Simulation summary

crystal  case  method  remark  result
non-crystalline InGaZnO4  O atom (bonded to 2 Ga and 1 Zn; 3.86 Å from the defect) at an O vacancy (charge 0; the missing O was bonded to 1 Ga and 2 Zn; nearest metals Zn at 1.8 Å, Zn at 2.4 Å, Ga at 3.5 Å, Zn at 3.6 Å and Zn at 3.6 Å)  LAK on r²SCAN geometries  such values missed their lab check; a learned potential made the glass; it may ionize in a larger cell; includes a lasting rearrangement of the glass  ¹⁷O quadrupolar coupling constant C_Q 4.81 MHz
clean InAs(110) surface  reaction Al(CH3)3(g) → Al(CH3)2* + CH3* (dissociative adsorption; Al(CH3)2 goes to the As atom and CH3 to the In atom) at two bonded surface atoms (bare In and bare As), cell cross-section 1.57 nm² parallel to the surface  r²SCAN+rVV10  -  Al-As bond length of the newly formed bond in the product 2.41 Å; C-In bond length of the newly formed bond in the product 2.17 Å
the aqueous equilibrium [Si(C3H3O4)(OH)3] ⇌ [Si(C3H2O4)(OH)3]⁻ + H⁺  ligand, in any protonation state: malonate  ωB97M-V/C-PCM//B3LYP-D4 with no outer waters and a literature proton hydration energy  the same calculation in ωB97M-V/SMD missed its lab check  pK_a at 25 °C 2.4
[VF3(OH)(H2O)2] dissolved in water  octahedral coordination, spin doublet  ωB97M-V/SMD//B3LYP-D4 with 12 explicit outer waters  a species often fell apart among outer waters  total outer-water charge (IAO) 0.27 e
Si(110), with one H on each top Si atom  reaction Si-H* + SiH3Cl → Si-SiH3* + HCl, 1.25 nm² cell  rev-vdW-DF2//r²SCAN+rVV10  r2SCAN+rVV10 missed its lab check on barriers  energy barrier with respect to the adsorbed state 2.13 eV; ETS relative to the separated reactants 1.92 eV
W(C2H4)F5* on W(110)  -  RPBE//rev-vdW-DF2  the same calculation in rev-vdW-DF2 missed its lab check; a bond is so stretched that an adsorbate may be little more than its pieces  formation energy taking W(s), CH4(g), HF(g) and H2(g) as the reference states -0.60 eV
clean Al(111)  recoil ejection of Al from the surface, Al PKA (outermost, 9 Al–Al bonds to the surface), E_PKA = 4.55 eV at 0° to the outward normal, 0.83 nm² cell, 0 K, 1 trajectory  r²SCAN molecular dynamics  -  peak magnitude of the restoring force acting on the Al recoil 1.21 eV/Å; aluminum height increase Δh at peak force 2.58 Å; ejection angle from the surface normal as the Al clears the surface 1 °; in-plane Ek of the Al recoil as it escapes the surface 0.00 eV; total kinetic energy of the slab atoms at the moment the Al comes clear 0.10 eV; maximum substrate atom displacement at the moment of Al escape 0.19 Å
the reaction AlHCl2* → AlHCl* + Cl* on Ir(111)  -  harmonic transition-state theory on r²SCAN+rVV10//rev-vdW-DF2  the same calculation in rev-vdW-DF2 missed its lab check on barriers; a bond is so stretched that an adsorbate may be little more than its pieces  log10 of the forward rate constant in s⁻¹ at 200 °C 8.8; log10 of the forward rate constant in s⁻¹ at 300 °C 9.5; log10 of the forward rate constant in s⁻¹ at 400 °C 10.0; 300 °C reverse rate constant per site at unit coverages, log10(k/s⁻¹) 9.5